Calculated properties

Formula & Space group & Theory & Result \\
\hline
sodium silver thallium fluoride Na2AgTlF6 & R3 & PET-MAD-S 1.6 (machine-learned potential) & C44 13.65 GPa; ν_VRH 0.360; aggregate compressional wave velocity V_P 3.332 km s⁻¹; v_t (polycrystal) 1.559 km s⁻¹; Debye characteristic temperature from elastic data 212.8 K \\
GaBP2 & P-4m2 & PBEsol+D3(BJ) & C44 97.56 GPa; ν_VRH 0.231; hardness (Vickers, empirical estimate) 12.26 GPa; aggregate compressional wave velocity V_P 7.767 km s⁻¹; v_t (polycrystal) 4.594 km s⁻¹; Debye characteristic temperature from elastic data 609.2 K \\